First-principles data

Compound; Case; Method; Remark; C_Q(¹⁷O) [MHz]; Quadrupolar asymmetry
amorphous In-Zn oxide (In:Zn = 1:1); "O atom (bonded to 2 In and 2 Zn; 3.02 Å from the defect) at an O vacancy holding one H (charge +1; as H on metal; the missing O was bonded to 1 In and 3 Zn; nearest metals Zn at 1.9 Å, In at 1.9 Å, Zn at 2.1 Å, Zn at 2.6 Å and Zn at 3.3 Å)"; DFT-r2SCAN; "such values missed their lab check; a learned potential made the glass"; 3.59; 0.39